one Y atom on substrate-free monolayer 1H-MoSe2 with one vacant Mo site; rev-vdW-DF2 on r2SCAN+rVV10 geometries (remark: the same calculation in r2SCAN+rVV10 missed its lab check); binding energy at the most stable site, relative to the free atom (positive = bound): 9.66 eV; ΔETS for atom permeation, referenced to the gas-phase atom: -5.70 eV; energy of the lowest-energy site referenced to the adatom on the pristine sheet: -7.62 eV; energy difference between the penetration transition state and an adatom on the pristine sheet, positive if the transition state is higher: -3.65 eV
cubic Cu (#225), substitutional-interstitial Mo-H pair (Mo on the Cu site), supercell of 108 sites, pair distance 3.22 Å, 3 shared host neighbours, H with 6 neighbouring Cu; r2SCAN meta-GGA (remark: not checked against measurements); pair binding energy (positive when binding is favorable): -0.130 eV
Ru (P63/mmc), H-H pair (interstitial H), 96-site supercell, 3.47 Å apart, sharing 1 host neighbour, each H beside 6 Ru; r2SCAN meta-GGA (remark: not checked against measurements); pair binding energy (positive when binding is favorable): -0.015 eV
one Ca atom on free-standing monolayer 1H-MoS2 with one Mo vacancy; RPBE on r2SCAN+rVV10 geometries (remark: the same calculation in r2SCAN+rVV10 missed its lab check); binding energy at the most stable site, relative to the free atom (positive = bound): 5.23 eV; ΔETS for atom permeation, referenced to the gas-phase atom: -3.77 eV; energy of the lowest-energy site referenced to the adatom on the pristine sheet: -4.48 eV; energy difference between the penetration transition state and an adatom on the pristine sheet, positive if the transition state is higher: -3.02 eV
In single atom + V_S(top) + V_S(bottom), nearest pair, in free-standing 1T-HfS2 monolayer; r2SCAN+rVV10 (remark: this method missed its lab check); binding energy at the most stable site, relative to the free atom (positive = bound): 2.41 eV; ΔETS for atom permeation, referenced to the gas-phase atom: -0.87 eV; relative energy of the deepest site (zero: In atom in its bulk): 0.24 eV; energy relative to bulk In at the transition state for passing through: 1.78 eV; energy of the lowest-energy site referenced to the adatom on the pristine sheet: -0.18 eV; energy difference between the penetration transition state and an adatom on the pristine sheet, positive if the transition state is higher: 1.37 eV
one Al atom on free-standing pristine monolayer GaS; HSE06+rVV10 on r2SCAN+rVV10 geometries (remark: the same calculation in r2SCAN+rVV10 missed its lab check); binding energy at the most stable site, relative to the free atom (positive = bound): 0.89 eV; ΔETS for atom permeation, referenced to the gas-phase atom: 0.35 eV
one Pd atom on free-standing pristine monolayer h-BN, at 2% biaxial tension; RPBE on r2SCAN+rVV10 geometries (remark: the same calculation in r2SCAN+rVV10 missed its lab check); binding energy at the most stable site, relative to the free atom (positive = bound): 0.57 eV; ΔETS for atom permeation, referenced to the gas-phase atom: 6.30 eV
orthorhombic NiSi (#62), defect complex of Al_Si with off-centre O_Ni, MnP-type lattice, 96-site simulation cell, pair at r = 4.46 Å, nominal site separation 3.75 Å, coordination shells share no host atoms, 3 Si around O; RPBE on rescaled r2SCAN geometries (remark: not checked against measurements; may include binding to the vacancy beside O); pair binding energy (positive when binding is favorable): 0.063 eV
Bi (single atom) / free-standing pristine 1L 1T-SnS2; RPBE on r2SCAN+rVV10 geometries (remark: the same calculation in r2SCAN+rVV10 missed its lab check; may not be converged); binding energy at the most stable site, relative to the free atom (positive = bound): 1.02 eV; ΔETS for atom permeation, referenced to the gas-phase atom: 2.23 eV
Ni adatom on a free-standing GaSe monolayer containing a single top-layer Se vacancy; HSE06+rVV10 on r2SCAN+rVV10 geometries (remark: the same calculation in r2SCAN+rVV10 missed its lab check); binding energy at the most stable site, relative to the free atom (positive = bound): 4.51 eV; ΔETS for atom permeation, referenced to the gas-phase atom: -2.04 eV
one Au atom on freestanding single-layer h-BN with an isolated N monovacancy; r2SCAN+rVV10 (remark: this method missed its lab check); binding energy at the most stable site, relative to the free atom (positive = bound): 3.63 eV; ΔETS for atom permeation, referenced to the gas-phase atom: -0.17 eV; relative energy of the deepest site (zero: Au atom in its bulk): 0.19 eV; energy relative to bulk Au at the transition state for passing through: 3.65 eV; energy of the lowest-energy site referenced to the adatom on the pristine sheet: -3.08 eV; energy difference between the penetration transition state and an adatom on the pristine sheet, positive if the transition state is higher: 0.38 eV
single hydrogen atom on a pristine suspended graphene membrane; RPBE-D3(0) on r2SCAN+rVV10 geometries (remark: barely checked against measurements); binding energy at the most stable site (relative to the free atom, positive if bound): 0.83 eV; energy relative to ½ H2 (at its deepest site): 1.45 eV
Ga (single atom) / free-standing pristine 1L 1T-HfS2; RPBE on r2SCAN+rVV10 geometries (remark: the same calculation in r2SCAN+rVV10 missed its lab check); binding energy at the most stable site, relative to the free atom (positive = bound): 1.83 eV
Ta single atom + V_Se(top) + V_Se(bottom), nearest pair, in free-standing 1T-PtSe2 monolayer; HSE06+rVV10 on r2SCAN+rVV10 geometries (remark: the same calculation in r2SCAN+rVV10 missed its lab check; may not be converged; a lower state that displaces an atom of the sheet isn't counted); binding energy at the most stable site, relative to the free atom (positive = bound): 8.26 eV
single Cr atom on freestanding pristine monolayer 1H-WS2; rev-vdW-DF2 on r2SCAN+rVV10 geometries (remark: the same calculation in r2SCAN+rVV10 missed its lab check); binding energy at the most stable site, relative to the free atom (positive = bound): 1.08 eV; ΔETS for atom permeation, referenced to the gas-phase atom: 1.69 eV
Cu adatom on free-standing O-doped 1H-WSe2 monolayer (one upper-face Se replaced by O); r2SCAN+rVV10 (remark: this method missed its lab check); binding energy at the most stable site, relative to the free atom (positive = bound): 1.32 eV; ΔETS for atom permeation, referenced to the gas-phase atom: 1.15 eV; relative energy of the deepest site (zero: Cu atom in its bulk): 2.82 eV; energy relative to bulk Cu at the transition state for passing through: 5.28 eV; energy of the lowest-energy site referenced to the adatom on the pristine sheet: 0.00 eV; energy difference between the penetration transition state and an adatom on the pristine sheet, positive if the transition state is higher: 2.47 eV
Cs (single atom) / free-standing pristine 1L 1T-HfS2; rev-vdW-DF2 on r2SCAN+rVV10 geometries (remark: the same calculation in r2SCAN+rVV10 missed its lab check); binding energy at the most stable site, relative to the free atom (positive = bound): 2.85 eV
K adatom on suspended graphene containing a divacancy (DV); r2SCAN+rVV10 (remark: this method missed its lab check); binding energy at the most stable site, relative to the free atom (positive = bound): 2.42 eV; ΔETS for atom permeation, referenced to the gas-phase atom: 4.46 eV; relative energy of the deepest site (zero: K atom in its bulk): -1.50 eV; energy relative to bulk K at the transition state for passing through: 5.38 eV; energy of the lowest-energy site referenced to the adatom on the pristine sheet: -0.97 eV; energy difference between the penetration transition state and an adatom on the pristine sheet, positive if the transition state is higher: 5.92 eV
one Bi atom on substrate-free monolayer 1H-MoTe2 with one vacant Mo site; rev-vdW-DF2 on r2SCAN+rVV10 geometries (remark: the same calculation in r2SCAN+rVV10 missed its lab check); binding energy at the most stable site, relative to the free atom (positive = bound): 2.93 eV; ΔETS for atom permeation, referenced to the gas-phase atom: -0.73 eV; energy of the lowest-energy site referenced to the adatom on the pristine sheet: -2.47 eV; energy difference between the penetration transition state and an adatom on the pristine sheet, positive if the transition state is higher: -0.27 eV
single Na atom on freestanding graphene containing a C monovacancy at 2% biaxial tension; rev-vdW-DF2 on r2SCAN+rVV10 geometries (remark: the same calculation in r2SCAN+rVV10 missed its lab check); binding energy at the most stable site, relative to the free atom (positive = bound): 2.00 eV
Rh adatom on a free-standing GaS monolayer containing a single top-layer S vacancy; HSE06+rVV10 on r2SCAN+rVV10 geometries (remark: the same calculation in r2SCAN+rVV10 missed its lab check); binding energy at the most stable site, relative to the free atom (positive = bound): 6.21 eV; ΔETS for atom permeation, referenced to the gas-phase atom: -2.01 eV; energy of the lowest-energy site referenced to the adatom on the pristine sheet: -4.06 eV; energy difference between the penetration transition state and an adatom on the pristine sheet, positive if the transition state is higher: 0.14 eV
individual Ga atom on a free-standing graphene membrane with one C vacancy, its 3 undercoordinated neighbours replaced by N; HSE06+rVV10 on r2SCAN+rVV10 geometries (remark: the same calculation in r2SCAN+rVV10 missed its lab check); binding energy at the most stable site, relative to the free atom (positive = bound): 4.47 eV; ΔETS for atom permeation, referenced to the gas-phase atom: -1.56 eV; energy of the lowest-energy site referenced to the adatom on the pristine sheet: -3.47 eV; energy difference between the penetration transition state and an adatom on the pristine sheet, positive if the transition state is higher: -0.56 eV
one Cu atom on a substrate-free 1T-HfS2 single layer with an isolated S vacancy in the upper atomic plane of S; r2SCAN+rVV10 (remark: this method missed its lab check); binding energy at the most stable site, relative to the free atom (positive = bound): 3.69 eV; ΔETS for atom permeation, referenced to the gas-phase atom: -2.15 eV; relative energy of the deepest site (zero: Cu atom in its bulk): 0.45 eV; energy relative to bulk Cu at the transition state for passing through: 1.98 eV; energy of the lowest-energy site referenced to the adatom on the pristine sheet: -0.79 eV; energy difference between the penetration transition state and an adatom on the pristine sheet, positive if the transition state is higher: 0.74 eV
RuAl (Pm-3m), O-O pair (interstitial O), CsCl type structure, 108-site supercell, 3.73 Å apart, sharing no host neighbours, each O beside 2 Al and 3 Ru; PBEsol on rescaled r2SCAN geometries (remark: not checked against measurements; the interaction reaches far, so further shells and periodic images may matter); pair binding energy (positive when binding is favorable): -0.219 eV